Simulation summary

LAK on r²SCAN geometries predicts that an O atom (bonded to 3 In and 1 Zn; 3.32 Å from the defect) at an O vacancy holding two H (charge 0; as two H on metals; the missing O was bonded to 2 In and 2 Ga; nearest metals Ga at 1.8 Å, In at 2.1 Å, Ga at 2.4 Å, In at 2.5 Å and In at 3.6 Å) in amorphous InGaZnO4 cooled from the melt at 270 K/ps (remark: such values missed their lab check; a learned potential made the glass) has a ¹⁷O quadrupolar coupling constant C_Q of 1.69 MHz.